Calculated properties

CoNi4Cu3 (P2/m) (+1% biaxial strain in the (001) plane) was studied in DFT (r2SCAN), where its density of states within about 0.2 eV of the Fermi level equals 0.856 states/eV per atom, its spin polarisation near the Fermi level equals -60.27 % and its largest spin moment on one atom equals 2.010 μB. LaZn2GaAl (Imm2) (+0.5% biaxial strain in the (001) plane) was studied in DFT (r2SCAN), where its density of states within about 0.2 eV of the Fermi level equals 0.282 states/eV per atom, its energy relative to the unstrained cell equals 0.350 meV/atom and its mean in-plane stress, positive in tension equals 0.522 GPa. Within DFT (PBEsol), rhombohedral Sc₅C (#166) is found to have a density of states within about 0.2 eV of the Fermi level of 1.377 states/eV per atom. trigonal Ge₆SiC (#156) (biaxial ε∥ = -1.2%, (0001) plane) was studied in TPSS, where its density of states within about 0.2 eV of the Fermi level equals 0.088 states/eV per atom. Within DFT (r2SCAN), tetragonal La₂Pt₄GaAl₃ (#115) is found to have a density of states within about 0.2 eV of the Fermi level of 0.722 states/eV per atom, an elastic constant C11 of 153.2 GPa, an elastic constant C12 of 84.24 GPa, an elastic constant C13 of 123.8 GPa, an elastic constant C33 of 151.6 GPa and an elastic constant C44 of 44.43 GPa. tetragonal Dy₂CuGa (#123) was studied in hybrid DFT (HSE06) (remark: not the ground state), where its density of states within about 0.2 eV of the Fermi level equals 0.578 states/eV per atom, its spin polarisation near the Fermi level equals 22.13 % and its largest spin moment on one atom equals 5.124 μB. cubic CaAlBr₆ (#225) was studied in DFT (r2SCAN), where its density of states within about 0.2 eV of the Fermi level equals 0.952 states/eV per atom. Within DFT (r2SCAN), trigonal TiRuPt₂Si₅ (#156) (uniaxial strain ε = -1.5% along [0001]) is found to have a density of states within about 0.2 eV of the Fermi level of 0.335 states/eV per atom, an energy relative to the unstrained cell of 2.057 meV/atom and a uniaxial stress, positive in tension of -2.482 GPa.